Computed values

Crystal, Symmetry, Case, Functional, Remark, Result
gaseous Cu(thd)2, -, "name: bis(2,2,6,6-tetramethyl-3,5-heptanedionato)copper", binary-encounter-Bethe (BEB) theory on Hartree-Fock orbitals with an ωB97M-V threshold, not checked against measurements, ionization rate constant Kiz for Maxwellian electrons at Te = 2 eV 1e-15 m³/s; ionization rate constant Kiz for Maxwellian electrons at Te = 3 eV 8.6e-15 m³/s; ionization rate constant Kiz for Maxwellian electrons at Te = 5 eV 6.2e-14 m³/s; ionization rate constant Kiz for Maxwellian electrons at Te = 10 eV 3.6e-13 m³/s
"bare NiSi(010), in the setting Pnma, whose b is the shortest axis", -, "surface Ni atom (bonded to 6 Si, and to W of the adsorbate; 1.3 Å below the adsorbate-free surface's top heavy atom) beside intact adsorbed WCl5, coverage 0.89 per nm²", r2SCAN ΔSCF on r2SCAN+rVV10 geometries, "its lab check passed, but had no case like this; the thin slab distorts; the surface is metastable, as it has a lower form; its calibration, in a metal, may not carry over; at best metastable, as a reacted form is lower", "Ni 2p3/2 binding energy (referenced to the Fermi level, calibrated to one measured line) 853.34 eV"
"Rh(111) slab, initially bare, with N surface coverage of 8.0 atoms per square nanometre", -, simulation cell with a 0.75 nm² cross-section parallel to the surface, r2SCAN+rVV10, r2SCAN+rVV10's magnetism here may be an artefact, "mean Bader charge (added N bonded to 3 Rh, in an hcp hollow) -0.65 e; mean N-Rh bond length (added N bonded to 3 Rh, in an hcp hollow) 1.890 Å"
F_O in amorphous In-Ga-Zn-O (In:Ga:Zn = 3:1:1), -, "first shell of the O site before the defect is introduced: Zn at 2.07 Å, In at 2.12, 2.16 and 2.22 Å", HSE, a learned potential made the glass; not checked against measurements; one site in one model, "Fermi level, counted upwards from the conduction band minimum, at which the ion takes two electrons and parts into a neutral O vacancy and a distant ion (charge +1) 0.69 eV"
monoclinic HfO2, -, "yttrium–tantalum defect pair (Y_Hf–Ta_Hf), defect charge of 0", r²SCAN, "such values missed their lab check, which had only other elements", initial-state ΔBE(Hf 4f) vs. defect-free crystal (single atom at r = 3.1 Å from defect center) -0.12 eV
one Y atom on free-standing monolayer 1H-MoTe2 with O in place of one Te of the upper face, -, -, RPBE on r2SCAN+rVV10 geometries, "not checked against measurements; a trap on the path costs more to leave; from below, a trap on the path costs more to leave; assumes that the spin changes freely", "permeation barrier through the sheet from the upper side, relative to the adsorption site where the atom lands 1.73 eV; activation energy for passing through the sheet from below, starting from the landing site 0.29 eV"
ScAl, Pm-3m, "B trapped at a vacancy of Sc, B with 4 Al and 3 Sc neighbors", r2SCAN+rVV10 on rescaled r2SCAN geometries, not checked against measurements; a site further from the vacancy may bind it more, "Eb of interstitial B to the vacancy (no ZPE, Eb > 0 for attraction) -0.39 eV; vacancy trap binding energy for the boron interstitial (attraction positive, r2SCAN ZPVE included) -0.34 eV"
amorphous Ta2O5 with a surface OH density of 4.7 nm⁻², -, "surface O atom (bonded to H and Ta, and to Hf of the adsorbate; level with the adsorbate-free surface's top heavy atom) beside reacted Hf(NMe2)4 (turned into C8H26HfN4 (with H2 from the slab, on O)), adsorbed at an areal density of 0.79/nm²", r2SCAN ΔSCF on r2SCAN+rVV10 geometries, "its lab check passed, but had no case like this; one small patch, and a learned potential made the glass; the surface is metastable, as it has a lower form; other products may be lower", binding energy Eb of the oxygen 1s level with respect to the vacuum level of the surface without adsorbates (calibrated to one measured line) 536.96 eV; O 1s chemical shift referenced to the substrate's own O 1s line 1.73 eV; O 1s BE shift from the substrate line (initial-state part only) 0.60 eV; final-state (screening) contribution to the O 1s binding energy shift from the substrate line 1.13 eV
amorphous In2O3, -, "H atom (of a hydroxyl; nearest O at 0.971 and 2.35 Å; its O has In at 2.17 Å (which has 6 O), In at 2.21 Å (5 O), In at 2.38 Å (6 O)) at interstitial H (charge +1; as a hydroxyl; nearest metals In at 2.7 Å, In at 2.7 Å, In at 2.7 Å, In at 3.2 Å and In at 3.8 Å)", HSE06 on r2SCAN geometries, "such values missed their lab check, which had only other elements; a learned potential made the glass; the structure isn't a minimum in HSE06", C_Q(²H) 0.288 MHz; quadrupolar asymmetry 0.03
amorphous Ga-Zn-O with Ga:Zn = 1:2, -, "O atom (neighbours Ga at 1.87 Å (which has 4 O), Zn at 1.90 Å (4 O), Zn at 2.03 Å (4 O); 3.64 Å from the defect) at an O vacancy (charge 0; the missing O was bonded to 1 Ga and 2 Zn; nearest metals Zn at 1.3 Å, Ga at 1.6 Å, Zn at 2.2 Å, Zn at 3.4 Å and Ga at 3.4 Å)", r2SCAN with half a core hole, such values missed their lab check; a learned potential made the glass, O K-edge NEXAFS onset shift referenced to the same atom without the defect -0.38 eV; shift in the center of gravity of the O K-edge absorption relative to the same atom without the defect 0.16 eV
(0001) β-Si3N4 bearing 6.0 Si-H bonds and 6.0 NH groups per nm², -, "etch step (*N)2(*NH)SiH + H2O(g) → (*N)2(*NH)Si(OH) + H2(g) (H2O replacing H), computational cell spanning 1.50 nm² in the surface plane", HSE06-D3(BJ)//r2SCAN+rVV10, -, lowest unoccupied energy level of the slab relative to vacuum after the reaction step and removal of any gaseous product -0.78 eV
the aqueous oxidation of the Ge-Si bond of GeH(OH)2-SiH3 (a cluster model of SiGe) by H2SO5, -, "3 further explicit waters, etchant at 1 mol/L, its parts already together, multistep oxidation", LC-ωPBE-D3(BJ)/SMD//B3LYP-D4, this method missed its lab check; ωB97M-V's barriers for Ge and SiGe are far above those from measured etch rates, "ΔG‡ at 25 °C (maximum rise in G from the reactants or any prior minimum) 86.8 kJ/mol; log₁₀(k_TST/s⁻¹) per bond (25 °C, [preassociated etchant] = 1 M) -2.4"
"near-interface Ge dangling bond (back bonds: 2 Ge, 1 O) in HfO2 on Ge(001)", -, "0.4 Å into the Ge from interface 2, the lower (001) face of Ge against HfO2, total charge 0, reaction: Ge-H + H2O → Ge-OH + H2", r2SCAN+rVV10, "one path at one site in one model; an end point may not be fully relaxed; may include a change elsewhere in the stack; the climb out of an intermediate well exceeds this barrier; more than one step, with one saddle converged; not checked against measurements", activation energy of the reverse reaction 0.37 eV
amorphous Ga-Zn-O with Ga:Zn = 2:1, -, "O atom (bonded to 2 Ga and 1 Zn; 3.13 Å from the defect) (the higher in coupling of 2 such) at an O vacancy holding two H (charge +2; as one H on metal and a hydroxyl; the missing O was bonded to 2 Ga and 2 Zn; nearest metals Ga at 1.9 Å, Zn at 1.9 Å, Ga at 2.4 Å, Zn at 2.5 Å and Zn at 3.3 Å)", LAK on r2SCAN geometries, such values missed their lab check; a learned potential made the glass, nuclear quadrupole coupling constant C_Q of ¹⁷O 4.63 MHz
wurtzite BeO, -, "migration of the gold interstitial, path: the lowest for long-range travel within one plane, charge +1", HSE, a rival form or path lies close; not checked against measurements, "pressure derivative of the migration barrier, dE_m/dP 1.8 Å^3; slope of migration energy vs. tensile biaxial strain in the (001) plane 97 meV/%; lowest (signed) strain coefficient of the migration energy among orientations, under uniaxial tension along [100] 1 meV/%; (∂Em/∂ε)_max over orientations, uniaxial stress along [100], tension positive 86 meV/%"
"Mg/Hf co-substituted AlN in the layered hexagonal phase, kept flat, with cation-site fractions of 8.33% and 8.33%, respectively", -, "pinned to the wurtzite polymorph's (0001) surface mesh, biaxial in-plane strain of +2%, cation disorder from a single Al40Mg4Hf4N48 SQS", GGA-PBEsol, not checked against measurements, energy above the wurtzite film 161.8 meV per formula unit